First-principles data

- 2×1-reconstructed Si(100) surface with each dimer atom capped by a single hydrogen atom, reaction Si-H* + Al(iBu)3 → Si-Al(iBu)2* + isobutane (ligand exchange on a hydrogen-ended surface), lateral cell size 1.18 nm²: HSE06-D3(BJ)//r²SCAN+rVV10 (remark: its k-points omit Γ, so the gap may be too wide) calculated E<sub>LUMO</sub> − E<sub>HOMO</sub> of the thin slab before the step (surface states counted) 2.12 eV, highest occupied orbital energy E<sub>HOMO</sub> of the unreacted slab (vacuum level at zero) -5.50 eV, pre-reaction slab LUMO (vs. vacuum) -3.38 eV, calculated gap between the highest occupied and lowest unoccupied levels of the reacted thin slab (surface states included, any gaseous product removed) 2.13 eV, slab HOMO energy vs. vacuum after reaction (any gas-phase product removed) -5.19 eV, E<sub>LUMO</sub> of the reacted slab vs. vacuum (any gas-phase product removed) -3.06 eV
- α-cristobalite SiO<sub>2</sub>(101) surface with 4.9 single silanols/nm², etch step (*NH)SiF2(CH3) + HF(g) → *NH2 + SiF3(CH3)(g) (HF breaking the last Si-N back bond), 1.63 nm² slab model: HSE06-D3(BJ)//r²SCAN+rVV10 calculated thin-slab energy gap before the reaction step, taking surface states into account 6.91 eV, slab valence band maximum (VBM) including surface states, relative to vacuum, before reaction -8.00 eV, E<sub>LUMO</sub> (slab, before reaction, vs. vacuum) -1.09 eV, calculated electronic band gap of the thin slab model at the end of the step, including surface states, with any evolved gas removed 6.21 eV, slab HOMO energy vs. vacuum after reaction, with any gas-phase product removed -7.47 eV, E<sub>LUMO</sub> − E<sub>vac</sub> of the slab (after the step, any gaseous product desorbed) -1.26 eV